Computed values

PBE predicts that Al2 Pd1 in Fm-3m, #225 has a volume of 17.5 Å³ per atom.

WC predicts that a neutral nickel-on-zinc antisite (NiZn) in Heusler Ni2ZnGe (periodic cell with 32 atoms) has a density of states within about 0.4 eV of the Fermi level of 0.546 states/eV per atom.

PBEsol predicts that the (11-20) surface of LiBiO3 (lithium bismuthate) in R-3c, #167 (film 10.8 angstroms in thickness) has an ionization energy of 7.34 eV.

PBE gives Br2 Hg3 S1 Se1 in C2, #5 a theoretical widest gap near the Fermi level of 1.587 eV and a theoretical gap between filled and empty levels of 1.587 eV.

r²SCAN predicts that a neutral Zn-on-Hg antisite in HgZnTe2 in P63mc (32-atom cell) has a mean outward shift of the defect site's first shell of neighbours of -0.140 Å and a largest shift of a host atom of 0.166 Å.

r2SCAN+D3(BJ) gives the (110) surface of cubic boron arsenide (film 8.5 angstroms in thickness) an electron affinity of 4.71 eV.

non-SCC DFTB (tight binding) gives the (101) surface of stishovite (silica) (film 11.3 angstroms in thickness) a surface energy of 1.94 J/m². In experiments on SiO2 (amorphous, fused silica), the mean surface energy is 0.3 J/m² (approximate, solid-vapour).

rev-vdW-DF2 gives a 2D sheet of ordered Sn0.5Ge0.5Se0.5Te0.5 in Pm, #6 (2L) (remark: doubtful) an electron affinity of 3.66 eV.

PBEsol+D3 predicts that Cd2 Hg3 Se6 Zn1 in Cm, #8 (remark: doubtful: it includes the strain energy of another functional's geometry) has a formation energy of -0.35 eV per atom.

LDA gives the (11-20) surface of TiMoNH in R3m (8.9 Å film) a work function of 3.83 eV.

HSE06@PBE predicts that the (11-20) surface of ordered Ge0.5Sn0.5S0.5Se0.5 in R3m, #160 (film 4.0 angstroms in thickness) has a theoretical band gap of 1.69 eV.

PET-OMat-S (machine-learned potential) gives a neutral O vacancy in ZnO in I4/mmm (under -0.8% of biaxial strain in the (001) plane, 32-atom cell, Zn-rich) a formation energy of 1.43 eV.

PBEsol gives Hf3 La4 O12 in R-3, #148 a volume of 13.4 Å³ per atom.

PBE predicts that substitutional nitrogen on the oxygen site (NO) (next to 6 Zn) in ordered Mg0.25Zn0.75O in R-3m, #166 (sublattice concentration 1/16) has a substitution energy of 4.43 eV.

PBE predicts that the (001) surface of In2 N3 Y1 in Immm, #71 (film 14.9 angstroms in thickness) has a mean distance to the nearest neighbour of 2.310 Å, a distance between the film's outermost nuclei of 13.25 Å and a shortest distance between two atoms of 2.258 Å.

LDA predicts that ordered ZrSi1.5Ge0.5 in C2, #5 has a density of states within about 0.2 eV of the Fermi level of 0.344 states/eV per atom.